DFT results

CaIn2SnCl6 (R3) by r2SCAN+rVV10 shifted to the HSE06 gap => refractive index at long wavelengths 2.03, electronic permittivity 4.11, refractive index at 589 nm 2.11, birefringence at long wavelengths 0.013, birefringence at 589 nm 0.002, Abbe number 16
NaMo(SO4)2 (P-3) by r2SCAN+U => field gradient Vzz (Na) 0.50 ×10²¹ V/m², field gradient's asymmetry (Na) 0.00, quadrupole coupling size (Na) 1.25 MHz, highest NQR line (Na) 0.626 MHz, field gradient Vzz (Mo) -3.50 ×10²¹ V/m², field gradient's asymmetry (Mo) 0.00
Ca2Au3Ga4Sb (P-4m2) by r2SCAN => states at the Fermi level 0.31 per eV per atom
Ac2Rh (R-3m) by r2SCAN+rVV10 => absorption of a small sphere in water (400 to 700 nm) 16 μm²/μm³, absorption of a small sphere in water (700 to 1350 nm) 6.4 μm²/μm³